Tl₂Cs₃Br₉ (P3̄m1)
functional: r2SCAN+rVV10
nearest-neighbour bond length d(Tl–Br): 2.65 Å
nearest-neighbour bond length d(Cs–Br): 3.83 Å

PdAu7 (Fm-3m)
functional: r2SCAN
distance between nearest gold atoms: 2.90 Å
nearest-neighbour bond length d(Pd–Au): 2.90 Å

Ag₃Co(CN)₆ (silver hexacyanocobaltate(III)) (P3̄1m)
functional: r2SCAN
nearest-neighbour bond length d(C–N): 1.16 Å
nearest-neighbour bond length d(Co–C): 1.87 Å
nearest-neighbour bond length d(Ag–N): 2.03 Å

CoNiCuS₄ (Imma)
functional: r2SCAN
nearest-neighbour bond length d(Co–S): 2.25 Å
nearest-neighbour bond length d(Cu–S): 2.25 Å
nearest-neighbour bond length d(Ni–S): 2.27 Å